Calculations on aluminum at the gallium position (Al_{Ga}) (site 3 of 4) in orthorhombic Ga6PSb5 [Pmm2, #25] (1 out of 24) with PBEsol yield a substitution energy of 0.04 eV. Calculations on the monoclinic CoRuP2(001) surface [P2_1/m, #11] (film thickness 5.8 Å) with PBEsol yield a work function of 5.23 eV. Calculations on Pb4Cd2O4BrCl3 [P1] with r2SCAN+rVV10 yield a hole mass (harmonic mean over directions) of 1.281 m_e and an energy of mixing from Pb2CdO2Cl2 and Pb2CdO2Br2 in the C2/m structure of 1.480 meV/atom. With HSE12, we obtain for neutral helium in an interstitial position (He_{i}) in hexagonal GeC (germanium carbide) [P6_3/mmc, #194] (calculated in a cell of 36 atoms) a calculated widest gap near the Fermi level of 1.204 eV and a calculated gap between filled and empty levels of 1.204 eV. Calculations on a sheet of InBiS [C2/m] (5 layers) with rVV10 yield a mean electron effective mass of 0.10 electron masses. Calculations on cubic Sr2AuSb [Fm-3m, #225] with HSE06 yield a calculated smallest direct gap of 0.960 eV. With BEEF-vdW, we obtain for neutral hydrogen in an interstitial position (H_{i}) in monoclinic Hf2S3Se [P2_1/m, #11] (24-atom simulation cell, with respect to the elemental phases) (remark: doubtful: it includes the strain energy of another functional's geometry) a formation energy of 1.06 eV. With vdW-DF-cx, we obtain for phosphorus at the selenium position (P_{Se}) (next to 3 Sn) in monoclinic SnPtS3Se [Cm, #8] (1 out of 6) (remark: doubtful: it includes the strain energy of another functional's geometry) a substitution energy of 1.66 eV.